Relaxed structures from a DFT study of interstitial Li at the As core of the 30° Shockley partial in GaAs (F-43m)

They can include metastable forms and reference structures, such as a clean host or a free molecule. Learned potentials proposed many of the starting structures, and made any amorphous part.

The defect in the dipole's cell (As288Ga288Li, charge +1), relaxed in r2SCAN:
577
Lattice="21.4436 -19.6645 0.9696 20.3312 19.6645 -0.8532 0 0 16.0337" pbc="T T T"
As 12.494 9.415 -0.359
Ga 28.724 10.218 -0.289
As 17.201 6.137 -0.184
As 24.154 6.121 -0.152
Ga 19.525 6.945 -0.15
Ga 26.461 6.933 -0.206
As 19.492 9.397 -0.163
As 26.427 9.385 -0.211
Ga 14.832 10.221 -0.232
Ga 21.809 10.207 -0.158
As 14.856 12.679 -0.204
Ga 24.115 13.475 -0.152
As 21.919 2.85 -0.072
Ga 17.274 3.69 -0.121
Ga 24.225 3.669 -0.098
As 21.806 12.661 -0.123
Ga 17.189 13.49 -0.132
As 24.134 15.93 -0.077
Ga 15.221 0.411 0.047
Ga 22.032 0.398 0.046
As 17.251 15.944 -0.046
Ga 19.581 16.778 -0.02
As 12.981 -0.482 0.098
Ga 26.862 -2.858 0.237
Ga 12.987 -2.943 0.273
As 29.293 -6.934 0.402
As 31.643 -3.585 0.395
Ga 10.728 -6.317 0.464
Ga 31.622 -6.064 0.496
As 10.754 -3.906 0.466
As 8.391 -7.012 0.593
Ga 6.096 -2.906 0.717
Ga 34 -2.806 0.861
As 6.132 -0.428 0.854
Ga 3.893 0.443 0.964
As 41.223 -0.423 1.099
Ga 38.933 0.412 1.16
As 4.213 2.885 1.204
As 34.163 -0.365 1.278
Ga 6.566 3.696 1.265
As 6.629 6.15 1.369
Ga 34.489 3.745 1.505
As 34.527 6.187 1.534
Ga 8.968 6.941 1.556
Ga 11.327 10.26 1.619
As 9.546 -0.642 1.743
As 11.429 2.794 1.667
As 32.191 2.994 1.674
As 13.692 6.15 1.722
Ga 29.911 6.992 1.67
As 29.892 9.432 1.692
Ga 13.771 3.708 1.762
Ga 27.683 3.676 1.85
As 27.624 6.132 1.79
Ga 16.029 6.956 1.802
As 16.004 9.408 1.787
As 22.964 9.388 1.842
Ga 18.332 10.217 1.839
Ga 25.273 10.198 1.803
As 25.261 12.65 1.833
As 18.446 2.854 1.903
As 25.385 2.854 1.911
Ga 20.761 3.674 1.92
As 20.685 6.125 1.863
Ga 23 6.936 1.853
As 18.341 12.671 1.875
Ga 20.661 13.488 1.893
As 23.222 -0.421 2.048
As 30.043 -0.409 1.955
Ga 11.735 0.313 1.999
Ga 25.524 0.402 2.01
As 20.709 15.943 1.976
Ga 23.023 16.774 1.957
As 16.285 -0.419 2.105
Ga 18.588 0.405 2.07
As 18.729 -16.789 2.208
Ga 21.039 -15.957 2.176
As 21.045 -3.687 2.19
Ga 16.417 -2.876 2.216
Ga 23.359 -2.872 2.192
As 21.104 -13.502 2.251
Ga 16.497 -12.672 2.311
Ga 23.421 -12.682 2.262
As 16.502 -10.221 2.333
As 23.447 -10.227 2.289
Ga 18.81 -9.408 2.29
Ga 25.77 -9.411 2.333
As 18.79 -6.954 2.272
As 25.766 -6.956 2.307
Ga 14.157 -6.17 2.349
Ga 21.102 -6.14 2.257
As 14.122 -3.711 2.295
As 28.052 -3.679 2.285
Ga 30.373 -2.821 2.321
Ga 28.091 -6.133 2.379
Ga 9.55 -3.031 2.398
Ga 32.17 0.654 2.375
As 30.447 -10.252 2.485
Ga 11.877 -9.448 2.464
As 11.861 -7.002 2.491
As 32.793 -6.931 2.537
Ga 7.232 -6.209 2.612
As 7.245 -3.763 2.667
Ga 7.471 0.415 2.746
Ga 35.136 -6.147 2.758
As 35.19 -3.691 2.843
Ga 37.546 -2.889 2.937
As 2.83 -0.425 2.975
Ga 0.545 0.421 3.035
As 37.79 -0.436 3.146
Ga 35.507 0.366 3.243
As 7.78 2.827 3.259
As 35.616 2.855 3.459
Ga 10.129 3.613 3.596
As 10.162 6.086 3.593
Ga 33.38 6.985 3.559
Ga 31.085 3.845 3.689
As 31.051 6.26 3.678
Ga 12.493 6.943 3.702
As 12.495 9.412 3.652
Ga 28.738 10.219 3.717
Li 12.634 2.061 3.822
As 28.843 2.859 3.842
As 17.197 6.143 3.83
Ga 26.47 6.946 3.799
As 19.495 9.399 3.846
As 26.434 9.397 3.796
Ga 14.83 10.226 3.779
As 14.847 12.686 3.808
As 14.982 2.884 3.862
As 21.924 2.853 3.936
Ga 17.337 3.703 3.902
Ga 24.228 3.67 3.91
As 24.163 6.124 3.855
Ga 19.528 6.948 3.861
Ga 21.814 10.212 3.851
As 21.818 12.668 3.884
Ga 17.181 13.491 3.883
Ga 24.131 13.485 3.856
As 24.179 15.945 3.929
Ga 22.069 0.402 4.043
Ga 28.915 0.379 3.98
As 17.233 15.945 3.974
Ga 19.561 16.776 3.995
As 19.772 -0.42 4.064
As 26.629 -0.423 4.058
Ga 15.095 0.395 4.09
As 22.182 -16.783 4.174
Ga 17.577 -15.965 4.23
Ga 24.507 -15.95 4.186
As 17.582 -3.693 4.217
As 24.532 -3.692 4.22
Ga 19.885 -2.873 4.185
As 12.727 -0.465 4.192
As 17.638 -13.506 4.298
As 24.58 -13.496 4.269
Ga 19.947 -12.684 4.264
Ga 26.907 -12.679 4.333
As 19.964 -10.227 4.291
Ga 15.349 -9.417 4.349
Ga 22.279 -9.411 4.29
As 15.329 -6.967 4.339
As 22.265 -6.956 4.271
Ga 17.633 -6.147 4.278
Ga 24.585 -6.145 4.296
Ga 12.945 -2.941 4.297
Ga 26.85 -2.867 4.254
As 13.05 -10.243 4.436
As 26.948 -10.22 4.352
As 29.298 -6.931 4.41
As 31.66 -3.583 4.4
Ga 29.28 -9.402 4.462
Ga 10.671 -6.152 4.484
Ga 31.628 -6.064 4.502
As 10.63 -3.665 4.495
As 8.383 -6.996 4.601
Ga 6.165 -2.907 4.72
As 6.41 -0.44 4.818
Ga 34.04 -2.844 4.854
Ga 4.082 0.417 4.938
Ga 32.256 0.649 4.861
As 41.151 -0.424 5.128
Ga 38.863 0.415 5.202
As 4.245 2.873 5.204
As 34.38 -0.432 5.274
Ga 6.586 3.687 5.264
As 6.641 6.144 5.367
Ga 34.511 3.751 5.484
As 34.535 6.191 5.543
As 32.229 2.974 5.637
Ga 8.976 6.937 5.561
Ga 11.326 10.262 5.629
As 13.683 6.139 5.743
Ga 29.905 7.002 5.709
As 29.89 9.44 5.713
As 11.362 2.822 5.783
Ga 27.675 3.681 5.828
As 27.619 6.137 5.798
Ga 16.023 6.95 5.825
As 16.002 9.404 5.794
Ga 18.332 10.214 5.848
Ga 25.273 10.195 5.813
As 25.257 12.645 5.848
As 30.244 -0.352 5.949
As 18.454 2.856 5.933
As 25.379 2.854 5.921
Ga 13.762 3.695 5.875
Ga 20.768 3.675 5.932
As 20.688 6.126 5.872
Ga 23.002 6.936 5.859
As 22.963 9.387 5.851
As 18.345 12.668 5.88
Ga 20.665 13.488 5.897
Ga 18.607 0.404 6.042
Ga 25.486 0.401 6.048
As 20.716 15.943 5.974
Ga 23.031 16.78 5.95
As 16.311 -0.424 6.071
As 23.195 -0.424 6.076
As 18.715 -16.787 6.221
Ga 21.029 -15.955 6.188
As 21.042 -3.688 6.206
Ga 16.419 -2.881 6.21
Ga 23.354 -2.874 6.205
As 21.099 -13.5 6.261
Ga 16.503 -12.669 6.317
Ga 23.416 -12.675 6.272
As 16.504 -10.219 6.346
As 23.448 -10.22 6.298
Ga 18.811 -9.406 6.301
Ga 25.773 -9.404 6.344
As 18.788 -6.953 6.287
As 25.775 -6.947 6.315
Ga 14.162 -6.172 6.345
Ga 21.1 -6.141 6.269
As 14.126 -3.714 6.292
As 28.076 -3.659 6.289
Ga 30.402 -2.784 6.32
Ga 11.605 0.379 6.297
Ga 11.877 -9.449 6.439
As 11.865 -7.006 6.434
Ga 28.103 -6.119 6.385
As 30.45 -10.255 6.492
As 32.79 -6.93 6.548
Ga 7.228 -6.218 6.632
Ga 9.52 -3.016 6.625
As 7.222 -3.776 6.713
Ga 35.13 -6.144 6.779
As 35.175 -3.687 6.879
As 2.868 -0.417 6.914
Ga 7.339 0.435 6.948
Ga 37.526 -2.877 6.958
Ga 0.577 0.422 6.991
As 37.706 -0.418 7.202
As 9.502 -0.62 7.259
Ga 35.41 0.444 7.334
As 7.744 2.856 7.294
As 35.6 2.901 7.48
As 10.152 6.101 7.612
Ga 33.372 6.99 7.566
Ga 10.102 3.635 7.704
Ga 31.087 3.726 7.674
As 31.071 6.179 7.676
Ga 12.49 6.948 7.723
As 12.494 9.416 7.661
Ga 28.724 10.22 7.729
As 28.815 2.883 7.84
As 17.203 6.14 7.841
Ga 26.462 6.934 7.811
As 26.428 9.386 7.807
Ga 14.832 10.222 7.788
As 14.856 12.68 7.813
Ga 29.002 0.439 7.913
As 14.965 2.854 7.88
Ga 17.278 3.693 7.912
Ga 24.226 3.67 7.921
As 24.155 6.121 7.866
Ga 19.527 6.947 7.87
As 19.493 9.398 7.856
Ga 21.811 10.209 7.86
As 21.806 12.662 7.895
Ga 17.189 13.491 7.886
Ga 24.116 13.476 7.866
As 24.136 15.931 7.94
As 26.701 -0.411 8.034
As 21.92 2.851 7.95
As 17.251 15.945 7.971
Ga 19.581 16.778 7.997
As 19.728 -0.417 8.085
Ga 15.218 0.411 8.076
Ga 22.032 0.398 8.064
As 22.19 -16.783 8.172
Ga 17.578 -15.96 8.246
Ga 24.515 -15.952 8.183
As 17.564 -3.687 8.23
As 24.542 -3.685 8.227
Ga 19.87 -2.869 8.196
As 12.973 -0.46 8.159
As 17.638 -13.502 8.309
As 24.584 -13.498 8.269
Ga 19.947 -12.682 8.275
Ga 26.914 -12.689 8.337
As 19.968 -10.226 8.3
Ga 22.283 -9.408 8.3
As 22.272 -6.954 8.279
Ga 17.62 -6.143 8.289
Ga 24.592 -6.139 8.302
Ga 12.984 -2.924 8.307
Ga 26.862 -2.858 8.254
As 13.029 -10.223 8.444
As 26.949 -10.227 8.358
Ga 15.338 -9.416 8.359
As 15.314 -6.962 8.351
As 29.294 -6.934 8.419
As 31.643 -3.585 8.412
Ga 29.28 -9.406 8.469
Ga 10.729 -6.312 8.485
Ga 31.622 -6.064 8.513
As 10.756 -3.9 8.492
As 8.392 -7.01 8.611
Ga 6.097 -2.903 8.736
Ga 34 -2.806 8.878
As 6.135 -0.427 8.877
Ga 3.896 0.443 8.983
As 41.223 -0.423 9.115
Ga 38.933 0.412 9.176
As 4.213 2.886 9.223
As 34.162 -0.365 9.295
Ga 6.567 3.694 9.292
As 6.632 6.149 9.388
Ga 34.489 3.745 9.521
As 34.527 6.187 9.551
Ga 8.972 6.943 9.582
Ga 11.326 10.262 9.639
As 11.429 2.811 9.715
As 32.191 2.993 9.691
As 13.692 6.139 9.745
Ga 29.911 6.992 9.687
As 29.892 9.432 9.709
As 9.578 -0.624 9.783
Ga 13.743 3.687 9.83
As 27.624 6.132 9.807
Ga 16.023 6.954 9.829
As 16.003 9.407 9.805
Ga 25.274 10.199 9.82
As 18.441 2.858 9.935
As 25.386 2.854 9.928
Ga 20.755 3.673 9.941
Ga 27.684 3.676 9.867
As 20.685 6.125 9.882
Ga 22.999 6.937 9.871
As 22.964 9.389 9.86
Ga 18.331 10.217 9.857
As 18.341 12.671 9.892
As 25.263 12.651 9.851
Ga 20.661 13.488 9.91
As 30.043 -0.41 9.972
Ga 25.524 0.401 10.027
As 20.708 15.943 9.993
Ga 23.023 16.774 9.973
As 16.281 -0.416 10.134
As 23.222 -0.421 10.066
Ga 11.76 0.391 10.089
Ga 18.581 0.409 10.088
As 18.729 -16.789 10.225
Ga 21.038 -15.957 10.192
As 21.045 -3.686 10.208
Ga 16.411 -2.871 10.234
Ga 23.358 -2.872 10.209
As 21.104 -13.502 10.268
Ga 16.498 -12.672 10.327
Ga 23.421 -12.682 10.279
As 16.503 -10.222 10.349
As 23.447 -10.227 10.306
Ga 18.81 -9.407 10.306
As 18.79 -6.954 10.29
As 25.766 -6.956 10.324
Ga 21.102 -6.139 10.274
As 14.119 -3.708 10.322
As 28.052 -3.679 10.302
Ga 30.373 -2.821 10.338
Ga 25.77 -9.411 10.35
Ga 14.156 -6.164 10.366
Ga 28.091 -6.133 10.396
Ga 9.553 -3.016 10.423
Ga 32.17 0.653 10.393
As 30.447 -10.25 10.504
Ga 11.877 -9.447 10.481
As 11.863 -7.002 10.509
As 32.793 -6.93 10.554
Ga 7.233 -6.205 10.63
As 7.248 -3.759 10.684
Ga 35.136 -6.146 10.776
Ga 7.488 0.415 10.763
As 35.191 -3.69 10.86
Ga 37.546 -2.888 10.954
As 2.828 -0.425 10.991
Ga 0.544 0.421 11.052
As 37.79 -0.436 11.163
Ga 35.507 0.366 11.26
As 7.79 2.829 11.278
As 35.616 2.855 11.476
Ga 10.157 3.596 11.63
As 10.162 6.079 11.614
Ga 33.38 6.985 11.576
Ga 31.086 3.845 11.706
As 31.051 6.259 11.695
Ga 12.49 6.941 11.72
As 12.494 9.412 11.669
Ga 28.738 10.219 11.733
As 17.194 6.128 11.846
Ga 26.469 6.945 11.816
As 26.433 9.397 11.813
Ga 14.828 10.226 11.796
As 14.847 12.686 11.825
As 14.93 2.855 11.868
As 28.843 2.859 11.859
Ga 17.259 3.676 11.915
Ga 24.226 3.67 11.927
As 24.163 6.123 11.872
Ga 19.518 6.942 11.877
As 19.492 9.395 11.862
Ga 21.811 10.21 11.868
As 21.817 12.667 11.901
Ga 17.18 13.491 11.899
Ga 24.13 13.485 11.872
As 24.178 15.945 11.945
Ga 28.915 0.378 11.997
As 21.923 2.853 11.953
As 17.233 15.945 11.991
Ga 19.561 16.776 12.011
As 19.77 -0.418 12.081
As 26.629 -0.423 12.075
Ga 15.057 0.41 12.104
Ga 22.066 0.402 12.06
As 22.18 -16.782 12.19
Ga 17.577 -15.965 12.247
Ga 24.505 -15.949 12.202
As 17.58 -3.692 12.233
As 24.532 -3.692 12.237
Ga 19.882 -2.871 12.202
As 12.733 -0.44 12.206
As 17.638 -13.506 12.314
As 24.579 -13.496 12.286
Ga 19.947 -12.684 12.28
As 19.964 -10.227 12.308
Ga 22.279 -9.41 12.306
As 22.265 -6.956 12.288
Ga 17.632 -6.145 12.295
Ga 24.585 -6.145 12.312
Ga 12.939 -2.892 12.312
Ga 26.85 -2.867 12.27
Ga 26.908 -12.679 12.35
As 26.947 -10.22 12.369
Ga 15.35 -9.418 12.365
As 15.33 -6.969 12.353
As 29.297 -6.93 12.427
As 31.66 -3.582 12.417
As 13.05 -10.244 12.452
Ga 29.28 -9.4 12.479
Ga 10.671 -6.151 12.5
Ga 31.628 -6.062 12.519
As 10.637 -3.669 12.511
As 8.383 -6.997 12.618
Ga 6.165 -2.906 12.736
As 6.407 -0.44 12.829
Ga 34.04 -2.844 12.871
Ga 32.256 0.648 12.877
Ga 4.081 0.417 12.952
As 41.151 -0.424 13.145
Ga 38.863 0.415 13.219
As 4.242 2.873 13.219
As 34.38 -0.431 13.291
Ga 6.583 3.683 13.273
As 6.641 6.142 13.383
Ga 34.511 3.75 13.501
As 34.535 6.191 13.559
Ga 8.977 6.94 13.571
Ga 11.326 10.263 13.643
As 11.388 2.782 13.729
As 32.229 2.973 13.654
Ga 29.905 7.001 13.725
As 29.89 9.438 13.729
Ga 13.723 3.66 13.83
Ga 27.674 3.68 13.845
As 13.679 6.12 13.752
As 27.619 6.136 13.815
Ga 16.014 6.943 13.831
As 15.999 9.399 13.809
Ga 25.271 10.194 13.829
As 18.445 2.857 13.933
As 25.379 2.853 13.937
Ga 20.757 3.673 13.945
As 20.686 6.123 13.886
Ga 23 6.934 13.875
As 22.962 9.386 13.867
Ga 18.328 10.211 13.863
As 25.256 12.644 13.865
As 18.343 12.665 13.896
Ga 20.663 13.486 13.913
As 30.244 -0.352 13.966
As 20.716 15.942 13.991
Ga 23.03 16.779 13.966
As 16.307 -0.423 14.073
As 23.195 -0.424 14.092
Ga 18.6 0.408 14.057
Ga 25.486 0.4 14.065
As 18.714 -16.787 14.238
Ga 21.028 -15.955 14.204
As 21.041 -3.688 14.222
Ga 16.414 -2.878 14.224
Ga 23.353 -2.874 14.222
As 21.099 -13.5 14.278
Ga 16.503 -12.669 14.334
Ga 23.416 -12.674 14.288
As 23.448 -10.22 14.315
Ga 18.811 -9.406 14.318
As 18.788 -6.953 14.304
As 25.774 -6.946 14.332
Ga 21.099 -6.141 14.286
As 14.124 -3.721 14.291
As 28.075 -3.659 14.306
Ga 30.401 -2.784 14.336
Ga 11.613 0.375 14.269
As 16.504 -10.219 14.363
Ga 25.772 -9.403 14.36
As 11.866 -7.009 14.449
Ga 14.163 -6.174 14.357
Ga 28.103 -6.119 14.403
As 30.449 -10.253 14.509
Ga 11.877 -9.451 14.455
As 32.789 -6.929 14.565
Ga 7.226 -6.22 14.647
Ga 9.518 -3.021 14.63
As 7.22 -3.778 14.729
Ga 35.13 -6.144 14.795
As 35.175 -3.687 14.896
As 2.867 -0.417 14.929
Ga 37.526 -2.877 14.975
Ga 0.576 0.422 15.008
Ga 7.339 0.43 14.956
As 37.706 -0.418 15.219
As 9.505 -0.624 15.252
As 7.74 2.852 15.305
Ga 35.41 0.443 15.351
As 35.6 2.901 15.497
Ga 10.11 3.632 15.597
As 10.152 6.099 15.625
Ga 33.372 6.99 15.583
Ga 31.087 3.725 15.691
As 31.071 6.178 15.693
Ga 12.49 6.947 15.72
Ga 29.002 0.439 15.93
As 14.961 2.85 15.858
As 28.815 2.883 15.856
As 19.728 -0.417 16.097
As 26.701 -0.411 16.051
As 22.189 -16.783 16.189
Ga 24.514 -15.952 16.199
As 17.564 -3.687 16.243
As 24.542 -3.685 16.243
Ga 19.87 -2.869 16.212
Ga 17.578 -15.959 16.264
As 17.637 -13.502 16.326
As 24.583 -13.498 16.285
Ga 19.947 -12.682 16.291
Ga 26.913 -12.689 16.349
As 19.968 -10.226 16.317
Ga 22.282 -9.408 16.316
As 22.271 -6.954 16.296
Ga 17.62 -6.143 16.306
Ga 24.591 -6.139 16.319
As 26.948 -10.227 16.375
Ga 15.338 -9.417 16.375
As 15.314 -6.963 16.365
As 13.029 -10.224 16.461
Ga 29.279 -9.405 16.484
